DFT results

r2SCAN predicts that hexagonal Sc₃Mo₂Si₃ (No. 193) has a theoretical energy gap of 0.0 eV.
the study of doping limits (r2SCAN, against HSE06's band edges) gives monoclinic Ca₃NCl₃ (No. 11) an EC − EF at the n-type doping limit of -0.20 eV and a p-type Fermi-level pinning energy above the valence-band maximum of 1.63 eV.
r2SCAN gives the V(N)⁰ defect in rhombohedral UHf₄N₅ (No. 166) (N-rich growth conditions) a formation enthalpy of 3.4 eV.
r2SCAN predicts that the (010) surface of NbMnB3 (Cmcm) has a H₂O adsorption energy ΔE_ads in the molecular state from r2SCAN of -0.50 eV.
PBEsol gives the (100) facet of monoclinic Ti₄GeSi₃ (No. 11) an E_vac − EF of 4.0 eV.
r2SCAN predicts that a dilute H dopant in orthorhombic YMoN₂ (No. 62) has a ΔH_sol(H on N site) of 0.29 eV, a ΔH_sol(H on N site) at saturation of 0.38 eV and a ΔV per H-for-N substitution of 1.1 Å3.
r2SCAN gives the (0001) surface of U2Co3Al (P63/mmc) a r²SCAN ΔE_ads(H) of -0.60 eV, a r²SCAN ΔE_ads(O) of -2.20 eV and a r2SCAN adsorption energy of H relative to that of O of 1.60 eV.
r2SCAN gives monoclinic Pr₁₅BiI₁₆O₈₀ (No. 5) a mean atomic volume of 15 Å3/atom.
r2SCAN gives tetragonal ScSn₂ (No. 141) an E_f of -0.5 eV atom⁻¹.
r2SCAN predicts that SrCu2O4 (I41/a) has a net magnetic moment μ of 0.0 μB per atom.
HSE06 predicts that monoclinic InTa₃O₉ (No. 11) has a theoretical energy gap of 4.5 eV.
r2SCANh predicts that triclinic Ag₁₆BiAl₁₅Se₈S₂₄ (No. 1) has a theoretical energy gap of 2.6 eV.
r2SCAN+rVV10 gives tetragonal CeZrIn₆ (No. 123) (remark: the magnetic order is undecided) a maximum local magnetic moment of 0.93 μ_B, a volume magnetization μ0M of 0.00 T and a magnitude of the spin polarization at the Fermi level of 0.00 %.
r2SCAN+rVV10 predicts that Ca2Zn5Ge3 (Ibam) has an E_f of -0.4 eV atom⁻¹.
r2SCAN predicts that orthorhombic SrAu₂Zn₄ (No. 62) has a net magnetic moment μ of 0.0 μB per atom.
r2SCAN predicts that tetragonal Sr₂Pt₄Si₂AsP (No. 119) has an E_f of -0.9 eV atom⁻¹.